DFT results

1. Bi2S3 in #166: r2SCANh computed largest gap near EF 1.440 eV, computed highest occupied to lowest unoccupied eigenvalue gap 1.440 eV [experiment: Bi2S3 (Pnma): band gap = 1.3 eV (direct)]
2. Ge(1 0 1) surface in #139, H-terminated 10.3 Å slab: DFT-r2SCAN computed band gap 0.80 eV